At the LDA level, rhombohedral Sn2ZnNi4Y(11-20) surface in R-3m (8.4 Å thick film) shows a N(E) within ~0.2 eV of EF of 0.696 states/eV per atom.
At the r2SCAN+SOC level, tetragonal IrFeYSi2(100) surface in I-4m2 (4.0 Å thick film) shows a N(E) within ~0.2 eV of EF of 0.568 states/eV per atom, a highest spin moment of any atom of 2.845 μ_B and a maximum absolute site-resolved orbital moment m_orb of 0.066 μ_B.
At the r2SCAN level, rhombohedral Mo2VTi2 in R-3m shows a N(E) within ~0.2 eV of EF of 1.234 states/eV per atom.
At the r2SCAN level, tetragonal MoTiNb2C4(100) surface in I-4m2 (6.6 Å thick film) shows a N(E) within ~0.2 eV of EF of 0.496 states/eV per atom.
According to LDA, cubic Ru2TaMg(110) surface in Fm-3m (8.8 Å thick film) has a N(E) within ~0.2 eV of EF of 0.863 states/eV per atom.
At the PBEsol level, monoclinic Ru5Cr(010) surface in Cm (5.3 Å thick film) shows a N(E) within ~0.2 eV of EF of 1.370 states/eV per atom.
At the optPBE-vdW level, a slab model of the (110) surface of Al4Mn (approximately 9 Å thick, {210} in cubic notation, with thallium replacing the outermost aluminum) shows a N(E) within ~0.2 eV of EF of 0.562 states/eV per atom, a spin polarization near the Fermi level of -8.07 % and a highest spin moment of any atom of 1.707 μ_B.
At the PBEsol level, a slab model of the (101) surface of Sc2O (thickness ≈ 12 Å, La substituted for the outermost Sc) shows a N(E) within ~0.2 eV of EF of 0.946 states/eV per atom.
According to HISS, tetragonal Ag2PdSc3 in P4/mmm has a N(E) within ~0.2 eV of EF of 0.573 states/eV per atom.
At the HSE06 level, trigonal Au2Pt7(0001) surface in P-31m (13.7 Å thick film) shows a N(E) within ~0.2 eV of EF of 0.771 states/eV per atom.
According to HSE06, Mo3Cr4 in I4/mmm has a N(E) within ~0.2 eV of EF of 0.464 states/eV per atom.
At the HISS level, cubic RuV3(110) surface in Fm-3m (4.2 Å thick film) (remark: doubtful) shows a N(E) within ~0.2 eV of EF of 0.662 states/eV per atom.
According to LDA, tetragonal GaAu2BaGe(100) surface in P4/nmm (9.2 Å thick film) has a N(E) within ~0.2 eV of EF of 0.555 states/eV per atom.
According to HSE06, a slab model of the (110) surface of GaNi2Mg (thickness ≈ 8 Å, Al substituted for the outermost Ga) (remark: doubtful) has a N(E) within ~0.2 eV of EF of 0.341 states/eV per atom.
At the PBEsol level, tetragonal platinum monoboride in I4/mmm shows a N(E) within ~0.2 eV of EF of 0.092 states/eV per atom.
According to r2SCAN, rhombohedral Ag2PdBa(11-20) surface in R-3m (9.3 Å thick film) has a N(E) within ~0.2 eV of EF of 0.500 states/eV per atom.
According to LDA, tetragonal Al2Ag2Ba(100) surface in I4/mmm (4.4 Å thick film) has a N(E) within ~0.2 eV of EF of 0.605 states/eV per atom.
According to r2SCAN, tetragonal PdMn2Hf3 in P4/mmm has a N(E) within ~0.2 eV of EF of 0.378 states/eV per atom.
At the HSE06 level, the (100) surface of AuPb3 in I-42m (9.0 Å film) shows a N(E) within ~0.2 eV of EF of 0.422 states/eV per atom.
At the r2SCAN level, the (10-10) surface of NiCuSb2 in P-3m1 (10.5 Å film) shows a N(E) within ~0.2 eV of EF of 0.432 states/eV per atom.
At the HSE12s level, cubic SnCuAg in F-43m shows a N(E) within ~0.2 eV of EF of 0.307 states/eV per atom and a ⟨vF⟩ of 13.61 10⁵ m/s.
According to r2SCAN, tetragonal Ga2InTe4(101) surface in I-42m (16.3 Å thick film) has a N(E) within ~0.2 eV of EF of 0.409 states/eV per atom.
According to vdW-DF-cx, hexagonal AlPt2Y in P63/mmc has a N(E) within ~0.2 eV of EF of 0.497 states/eV per atom.
At the r2SCAN+rVV10 level, monoclinic MoZrTe4 in Cm shows a N(E) within ~0.2 eV of EF of 0.505 states/eV per atom.